Simulation summary

Sr4ZrN4 (P-1), T = 600 K; r²SCAN; third- to second-order force ratio F3/F2 in percent at classical thermal displacements: 22; percent 4-phonon contribution to τ⁻¹ of heat-carrying phonons: 15; percentage of lattice thermal conductivity from wave-like tunnelling: 31
FeW3(PO4)6 (P1); r2SCAN+U and HSE06; electronic dielectric constant: 3.40; lattice contribution to the permittivity ε_latt: 6.25; refractive index: 1.84; linear birefringence: 0.031; reflectivity below the band gap: 0.088; clamped-ion polarisability: 49.5 Å³ per formula unit